{"compound": "Nb6Mn3O11", "space_group": "P-3m1", "method": "r2SCAN", "volume per atom [Å³/atom]": 12.2}
{"compound": "CdI2-type silicon disulfide", "method": "r2SCAN+rVV10", "density [g/cc]": 2.79, "ΔE vs. competing phases [meV/atom]": 98, "cohesive energy Ec [eV per atom]": 4.31, "measured": "SiS2 (Ibam): cohesive energy 4.21 eV per atom (heats of formation); SiS2 (orthorhombic, Ibam): density 2.02 g/cm³"}
{"compound": "Y2SbO2", "space_group": "I4/mmm", "method": "r2SCAN", "B0 [GPa]": 80}
{"compound": "V4O5(PO4)2", "space_group": "P1", "method": "r2SCAN+U", "calculated energy gap [eV]": 1.16}